Si (silicon) by DFT-PBE (remark: without LO-TO splitting) -> maximum zone-center phonon frequency (no LO-TO splitting) 501 1/cm; vs experimental value: highest zone-centre phonon 520.2 cm⁻¹ (diamond, single crystal, 298 K, Raman scattering)
potassium strontium iron arsenide (KSrFe4As4) (C2/m) by DFT-PBEsol -> electronic density of states near the Fermi level (within about 0.2 eV) 0.807 states/eV per atom
spinel zinc indate by DFT (LDA) -> softest optical mode frequency at q = 0 (negative if unstable) 69.86 1/cm
TaSF2 (P4/mmm), (001) in-plane biaxial strain of +2% by DFT (LDA) -> volume 19 Å³ per atom